La3Mo14O30 [P-1] was studied in DFT-r2SCAN (remark: the magnetic order is undecided), where its magnetic moment per atom equals 0.02 μ_B/atom.